{"compound": "S absorbed interstitially just under the Al-terminated RuAl(100) surface", "system": "1.4 S atoms/nm², most stable site 2.15 to 4.3 Å deep", "method": "rev-vdW-DF2", "remark": "this method missed its lab check on pure metals", "energy of absorption of sulfur with respect to gaseous H2S minus H2 (negative when exothermic) [eV]": 2.61, "energy relative to adsorbed S [eV]": 4.50}